Simulation summary

* Ti on Ga's site near the interface of amorphous Al2O3 on β-Ga2O3(-201), depth 2.3 Å in β-Ga₂O₃ (from interface 1): HISS (remark: one site in one model) (+1/0) charge transition level above the VBM of β-Ga₂O₃ 3.77 eV
* an O vacancy near the interface of amorphous SiO2 on β-Ga2O3(-201), 5.7 Å into the amorphous SiO2 from interface 1, at a site bonded to 2 Si: HSE06 hybrid DFT (remark: one site in one model; a metastable level; not converged with the cell's size; this method missed its lab check) (+2/+1) charge transition level above the VBM of β-Ga₂O₃ 2.78 eV, transition level below conduction band of β-Ga2O3 (+2/+1) 1.42 eV, defect level (+2/+1) above E_V of a-SiO₂ 3.47 eV, trap depth below the conduction band of amorphous SiO₂, +2/+1 transition 4.01 eV